DFT results

Crystal; Symmetry; System; Method; Remark; Result
InSc2AlN4; P-4m2; +1.5% biaxial strain in the (001) plane, other dimensions held; DFT-PBEsol; -; "minimum optical phonon frequency ω_min at the Γ point (imaginary modes negative) 107.2 cm-1; ε∞ (isotropic average) 6.568; direction-averaged n(0) 2.563"
In₂Ga₂SiO₈; C2/m, monoclinic; -; DFT-PBEsol; doubtful: it includes the strain energy of another functional's geometry; E_f -1.90 eV per atom
Pd₂CoPtGe₄; Pm, monoclinic; -; optB88-vdW; -; volume per atom 16.0 Å^3/atom
In₂Ga₂SeTe₃; Fmm2, orthorhombic; -; DFT-PBEsol; -; "lattice constant a 6.571 Å; b lattice parameter 11.49 Å; unit-cell parameter c 11.61 Å; volumetric mass density 6.295 g/cm3; average nearest-neighbor distance ⟨dNN⟩ 2.738 Å"
MgInAlO4; Imma; -; DFT-PBE; doubtful: it includes the strain energy of another functional's geometry; E_f -2.34 eV per atom
In₂Ga₃AsN₄; P1, triclinic; +1.6% uniaxial strain along [001]; GFN1-xTB (tight binding); -; "E_strain 1.294 meV per atom; uniaxial stress σ (positive in tension) 1.648 GPa"
SrBaZr₂O₆; P4/mmm, tetragonal; +2.25% shear strain between [001] and [100]; PET-MAD-S 1.6 (machine-learned potential); -; "E_strain 1.794 meV per atom; shearing stress (τ) 1.763 GPa"
In2GaAlO6; R3; -; DFT (r2SCAN); -; electron effective mass 0.26 m0